First-principles data

Ga5InP2Sb4 (space group P3m1) (lattice parameters set to InGa5P2As4 values) was studied in HSE06 hybrid DFT, where its density of states within about 0.4 eV of the Fermi level equals 0.071 states/eV per atom.
Within r2SCAN meta-GGA, LaNi7O12 (space group Im-3) (lattice parameters set to LuNi7O12 values) is found to have a density of states within about 0.4 eV of the Fermi level of 0.274 states/eV per atom, a spin polarisation near the Fermi level of 7.50 % and a largest spin moment on one atom of 0.952 μB.
Within r2SCAN+rVV10, NbS2Se6Sn3 (space group P2/m) (-0.5% uniaxial strain parallel to [001]) is found to have a density of states within about 0.4 eV of the Fermi level of 0.223 states/eV per atom, an energy relative to the unstrained cell of 0.224 meV/atom and a uniaxial stress, positive in tension of -0.545 GPa.
Within r2SCAN-L, C6Ge2Nb3Si5 (space group P3m1) is found to have a density of states within about 0.4 eV of the Fermi level of 0.337 states/eV per atom.
Within r2SCAN meta-GGA, As2Sc3Se (space group C2/m) (C2/m ordered phase) is found to have a density of states within about 0.4 eV of the Fermi level of 0.338 states/eV per atom and an energy relative to the Immm order of -0.278 meV/atom.
Within HSE06 hybrid DFT, Ba5La2SrZn8 (space group I4/mmm) (remark: doubtful) is found to have a density of states within about 0.4 eV of the Fermi level of 0.726 states/eV per atom.
Al3IrTa2 (space group P6_3/mmc) was studied in AM05, where its density of states within about 0.4 eV of the Fermi level equals 0.524 states/eV per atom.
Within BEEF-vdW, Mn12Ge5 (space group R32) (remark: doubtful) is found to have a density of states within about 0.4 eV of the Fermi level of 0.945 states/eV per atom, a spin polarisation near the Fermi level of -0.53 % and a largest spin moment on one atom of 2.073 μB.